Calculated properties

Within r²SCAN+rVV10, the reaction Si-O + HF → Si-F + H-O of one molecule with one Si-O bond in BPSG with an atomic ratio B:P:Si = 3:2:14 (modeled as Si$_{28}$B$_{6}$P$_{4}$O$_{75}$) (at one 1.6 Å bond picked for a low transition state, with the attacked Si bonded to 4 O, and the leaving O to 2 Si at an angle of 138° to the bond, before the molecule comes) (remark: the glass is a bond-switching model) is found to have a Bader effective charge of the Si being attacked of 3.26 e and a QTAIM charge of the leaving O atom of -1.63 e. hydrolysis of the Si–O bond in the SiO$_{2}$ cluster model Si(OSiH$_{3}$)$_{3}$-OH by H2O in aqueous solution (3 further explicit waters, in pure water, associative path) was studied in r²SCAN-D4/SMD//B3LYP-D4 (remark: this method missed its lab check), where its Gibbs energy of activation at 25 °C taken as the largest increase from the reactants or any preceding minimum equals 68.4 kJ/mol and its log10 of the pseudo-first-order Eyring rate constant per bond in s⁻¹ at 25 °C in pure water equals 0.8. The reaction C2H5S* → C2H5* + S* at a full inhibitor layer of ethanethiol (bound by EtSH → C2H5S* + ½ H2; 6.1 per nm²) on clean (111) facet of Cu (1.48 nm² cell) was studied in r²SCAN+rVV10 (remark: this method missed its lab check on layers' densities and losses; the products may lie far above their lowest places), where its reaction energy to the adsorbed products equals 0.70 eV. Within r²SCAN+rVV10//rev-vdW-DF2, scission of TiI3* into TiI2* and I* on γ-TiAl(110) terminated by Al (remark: the same calculation in rev-vdW-DF2 missed its lab check; the energy of spin polarization is rev-vdW-DF2's; the slab's lower magnetic state isn't used) is found to have an activation energy from the adsorbed reactant of 0.35 eV. gaseous HNEtMe (name: ethylmethylamine) was studied in B2GP-PLYP-D3(BJ)//ωB97X-D3(BJ), where its vertical ionization energy equals 8.79 eV and its IP_ad equals 8.04 eV. perovskite CaTiO$_{3}$ with 1 Ca replaced by La and 1 Ti by Al in a supercell of 8 formula units (one quasi-random cell, stress-free, space group P1, pseudocubic axes a ≤ b ≤ c) was studied in PBEsol on r²SCAN+rVV10 geometries (remark: not checked against measurements), where its mean Z*$_{aa}$(Ca) equals 2.48 e, its mean Born charge of calcium in the b direction equals 2.47 e, its ⟨Z*$_{cc}$⟩ of Ca equals 2.53 e, its mean Z*$_{aa}$(La) equals 4.06 e, its mean Born charge of lanthanum in the b direction equals 4.31 e and its ⟨Z*$_{cc}$⟩ of La equals 3.92 e. A Cd atom occupying a Zn lattice site (CdZn) in zinc oxide (neutral, 1e20 defects/cm³, averaged over directions) was studied in PBEsol (partly with r²SCAN force constants) + T-matrix and Boltzmann transport (remark: the same calculation in r2SCAN missed its lab check), where its phonon thermal conductivity at 300 K with mean free paths limited to 20 nm by boundary scattering equals 9.11 W/m-K, its phonon thermal conductivity at 300 K with mean free paths limited to 100 nm by boundary scattering equals 16.2 W/m-K and its phonon thermal conductivity at 300 K with mean free paths limited to 1000 nm by boundary scattering equals 24.5 W/m-K. HfCl4 adsorbed on a full inhibitor layer of 3-hexyne (bound by hexyne → C6H9* + ½ H2; 3.4 per nm²), less one molecule per cell, on clean (110) facet of W (1.48 nm² cell, gas at 10 Pa) was studied in transition-state theory on rev-vdW-DF2//r²SCAN+rVV10 (remark: not checked against measurements; with estimated vibrations), where its log10(θ) at adsorption-desorption equilibrium for the intact molecule, 250 °C, reactions ignored equals -8.4. gaseous GaH(OtBu) (name: (tert-butoxo)hydridogallium) was studied in ωB97X-D3(BJ), where its Hirshfeld charge on Ga equals 0.34 e, its Hirshfeld charge of the lone H atom attached to the central Ga atom equals -0.11 e, its net Hirshfeld charge on the OtBu ligand equals -0.23 e, its Hirshfeld ρ$_{s}$(Ga) equals 0.70, its Hirshfeld spin density on the terminal H of the central Ga atom equals 0.16 and its Hirshfeld-integrated spin density ρ$_{s}$ on the tert-butoxide group equals 0.14. Within r²SCAN+rVV10, diamond(100)-(2×1), with one H on each dimer atom (remark: a thin slab's edges, which may be those of its other face) is found to have a vacuum-aligned VBM energy of -4.39 eV. The reaction O-H* + Ru(EtCp)2 → O-Ru(EtCp)* + EtCpH (Ru(EtCp)2 = bis(ethylcyclopentadienyl)ruthenium) on amorphous InGaZnO$_{4}$ with 6.9×10¹⁴ OH/cm² (1.16 nm² cell, gas at 10 Pa) was studied in transition-state theory on optB88-vdW//r²SCAN+rVV10 (remark: not checked against measurements; one patch of a glass that a learned potential made; the slab has a lower form), where its −k$_{B}$ d ln k$_{des}$/d(1/T) of the gaseous product at 250 °C equals 1.65 eV and its log10 k$_{des}$ (k$_{des}$ in s⁻¹) for the gaseous product at 250 °C equals 3.5. the reaction AlH2(Me-amd)* → AlH(Me-amd)* + H* on Ir(111) (Me-amd: N,N'-dimethylacetamidinate) was studied in r²SCAN+rVV10//rev-vdW-DF2 (remark: the same calculation in rev-vdW-DF2 missed its lab check), where its transition-state level on the energy profile, with the gas-phase reactant as zero equals -4.67 eV. Within LAK on r²SCAN geometries, an O vacancy holding two H (charge +1; as two H on metals; the missing O was bonded to 2 Ga and 2 Zn; nearest metals Ga at 2.2 Å, Zn at 2.4 Å, Ga at 2.4 Å, Zn at 2.6 Å and Ga at 3.6 Å) in amorphous ternary oxide containing gallium and zinc in a mole ratio of 2 to 1 (remark: not checked against measurements; a learned potential made the glass; this form is never the stable one in HSE06) is found to have a standard deviation of the complete electron paramagnetic resonance line shape from hyperfine coupling to indium, gallium and hydrogen nuclei of 16.7 mT, an rms EPR linewidth ΔB$_{rms}$ (whole pattern, In, Ga and H hyperfine structure, top-contributing nucleus left out) of 6.7 mT and a spin PR (fraction of the ~170-atom supercell) of 0.037. An interstitial Si atom ($\mathrm{Si_{i}}$) in greenockite (cadmium sulphide) was studied in hybrid DFT (HSE06) (remark: a lower state may be missing; this method missed its lab check), where its (2+/0) charge transition level above the VBM equals 1.89 eV and its (2+/0) charge transition level below the CBM equals 0.34 eV. the Ga + Tl system (two neutral atoms in free space) (lowest electronic state found, head-on collision, by centre-of-mass energy) was studied in scalar-relativistic MP2 (remark: not checked against measurements), where its classical turning point at 300 eV equals 0.925 Å. A Si atom (in F2Si; bonded to 2 F, and to O and Si of the surface) of reacted SiF2 (turned into F2HOSi (with OH from the slab, on Si)) on α-cristobalite SiO2(101) with 4.9 single silanols per nm² (coverage 0.61 per nm²) was studied in r²SCAN ΔSCF on r²SCAN+rVV10 geometries (remark: its lab check passed, but had no case like this; other products may be lower), where its silicon 2p3/2 ionisation energy referred to the adsorbate-free surface's vacuum level after calibration against a single measured line equals 108.59 eV, its XPS chemical shift of Si 2p3/2 from the substrate component equals -0.05 eV, its initial-state term of ΔE$_{B}$(Si 2p3/2) relative to the substrate line equals -0.12 eV and its final-state contribution to the Si 2p3/2 core-level shift relative to the substrate peak equals 0.07 eV. The reaction Si-H + NH3 → Si-NH2 + H2 of one molecule with one Si-H bond in a-SiCN:H with 21 at.% H (modeled as Si$_{46}$N$_{32}$C$_{26}$H$_{28}$) (at one 1.47 Å bond picked as typical, with the attacked Si bonded to 1 H, 2 N and 1 C, and the leaving H to 1 Si) was studied in r²SCAN+rVV10 (remark: the glass is a bond-switching model; this glass's gap and easiest reactions may be those of defects), where its ZPE correction to the energy of the reactant complex (relative to the isolated molecule and pristine glass) equals 0.13 eV and its zero-point vibrational energy correction to ΔE$_{rxn}$ (from the separated molecule and glass, by-product taken out to the gas phase) equals -0.16 eV. Within r²SCAN+rVV10, a surface Hf atom (bonded to 6 O, and to N of the adsorbate; 1.1 Å below the adsorbate-free surface's top heavy atom) beside intact adsorbed SiMe3(NHSiMe3) on pristine ($\bar{1}$11) facet of m-HfO$_{2}$ (coverage 0.76 per nm²) (remark: at best metastable, as a reacted form is lower) is found to have a min. Hf-O bond distance of 2.09 Å, a longest Hf–O bond length of 2.23 Å and an interatomic distance of the Hf-N bond (substrate to adsorbate) of 2.51 Å. The etch step *RuOCl + *Cl → RuOCl2(g) (the Ru is an adatom, and takes Cl from the terrace) on Ru(0001) with its terrace covered by 6.0 Cl per nm² (1.01 nm² cell) was studied in r²SCAN+rVV10 (remark: not checked against measurements; the open-shell product is less sure), where its ΔE to the separated products equals 4.29 eV and its energy change on desorption of the gaseous product equals 4.29 eV. Within RPBE//rev-vdW-DF2, Al(N(CH3)2)(iPr-amd) adsorbed on Al/Co-terminated CoAl(110) (iPr-amd: N,N'-diisopropylacetamidinate) (remark: the same calculation in rev-vdW-DF2 missed its lab check) is found to have a ΔE$_{form}$ (ref. Al(s), CH$_{4}$(g), NH$_{3}$(g), H$_{2}$(g)) of 8.85 eV. Sn-substituted perovskite BaTiO$_{3}$ (6 Sn on Ti sites per 8 formula units) (one quasi-random cell, stress-free) was studied in DFT (LDA) (remark: not checked against measurements), where its energy with respect to 0.25 BaTiO$_{3}$ + 0.75 BaSnO$_{3}$ in their perovskite phases equals -1.8 meV per formula unit. fcc lithium metal (r2SCAN structure) was studied in DFT (PBEsol), where its average Fermi velocity equals 8.48 ×10⁵ m/s. Within ωB97M-V//PBE0-D3(BJ), the gas-phase reaction CrCp2 + NH3 → CrCp(NH2) + CpH (remark: not checked against measurements; unsure, as CCSD(T) disagrees; a ground state's spin is unsure) is found to have a reaction enthalpy ΔH$_{r}$ at T = 298 K of 120.3 kJ/mol, a Gibbs free energy change of the reaction at 298 K and 1 bar of 108 kJ/mol, a Gibbs free energy change of the reaction at 500 K and 1 bar of 99 kJ/mol and a Gibbs free energy change of the reaction at 700 K and 1 bar of 90 kJ/mol. a single C dopant replacing a host atom 4.3 Å under the Rh(111) surface (C relaxes off the site) was studied in rev-vdW-DF2 (remark: this method missed its lab check on pure metals), where its E$_{sub}$ (C from CH$_{4}$(g) − 2 H$_{2}$(g), Rh to Rh(s)) equals 3.67 eV. Within r²SCAN+rVV10, tetragonal (P42/nmc) ZrO2 with In on 12.5% of the cation sites and Nb on 12.5% of the cation sites (stress-free, one quasi-random Zr24In4Nb4O64 cell) is found to have an effective coordination number of indium of 6.0, a mean bond length at In sites of 2.180 Å, an effective coordination number of zirconium of 6.5, a mean bond length at Zr sites of 2.145 Å, an effective coordination number of niobium of 4.8 and a mean bond length at Nb sites of 1.951 Å. Within r²SCAN+rVV10 on rescaled rev-vdW-DF2 geometries, Ru in place of one Si atom 4.5 Å below the Si-terminated hexagonal MoSi2(10-11) surface (remark: the same calculation in rev-vdW-DF2 missed its lab check on pure metals) is found to have a formation energy of substitutional Ru on the Si site (referenced to the elemental solids) of 2.29 eV. Within HSE06 (relaxed in HSE06), substitutional Cl on the O site in amorphous In-Zn-O (In:Zn = 2:1) (at an O site originally bonded to In at 2.11 Å, In at 2.14 Å, In at 2.16 Å, Zn at 2.39 Å, Fermi level at the conduction band minimum, against ½Cl2 and ½O2) (remark: a learned potential made the glass; not checked against measurements; one site in one model) is found to have an energy of formation for charge state +1 of 1.20 eV. wurtzite AlN with Zn on 16.7% of the cation sites and Ti on 16.7% of the cation sites ((0001) film at +1% biaxial strain, one quasi-random Al32Zn8Ti8N48 cell) was studied in r²SCAN+rVV10 (remark: not checked against measurements), where its a equals 3.195 Å and its c lattice parameter equals 4.986 Å. Within TASK, an O vacancy near the interface of Al2O3 on GaN(0001) (2.7 Å into the amorphous Al2O3 from interface 1, the Ga face, (0001), of GaN against Al2O3, at a site bonded to 3 Al) (remark: one site in one model; includes a wider rearrangement of the stack; a nearby site is lower; a lower state of another sort isn't counted; the carrier is trapped on other atoms nearby; not converged with the cell's size; a lower structure may be missing; the same calculation in HSE06 missed its lab check) is found to have a spacing of the (q/q−1) and (q+1/q) charge transition levels, U_eff = ε(q/q−1) − ε(q+1/q), at q = +1 of -0.65 eV. Within LAK on r²SCAN geometries, an O atom (neighbours In at 2.04 Å (which has 6 O), In at 2.06 Å (5 O), In at 2.07 Å (3 O); 3.63 Å from the defect) at an O vacancy (charge 0; the missing O was bonded to 4 In; nearest metals In at 1.8 Å, In at 2.2 Å, In at 2.3 Å, In at 2.4 Å and Ga at 3.6 Å) in amorphous ternary oxide containing indium and gallium in a mole ratio of 3 to 1 (remark: such values missed their lab check; a learned potential made the glass) is found to have a ¹⁷O quadrupolar coupling constant C_Q of 4.31 MHz and an asymmetry η$_{Q}$ of the quadrupole coupling tensor of 0.64. An O atom (bonded to 4 In at 2.15 to 2.35 Å) in a-InGaZnO (In:Ga:Zn = 2:1:2) (defect-free, quenched sample 3) was studied in r²SCAN with semicore states (remark: such values missed their lab check; a learned potential made the glass), where its ¹⁷O quadrupolar coupling constant C_Q equals -3.09 MHz. the Na + Cs system (two neutral atoms in free space) (lowest electronic state found, classical scattering by the repulsive part of the potential, by centre-of-mass energy) was studied in scalar-relativistic r²SCAN (remark: not checked against measurements; the basis may hold a barely bound electron too tightly), where its transport cross section at 3000 eV equals 0.528 Å².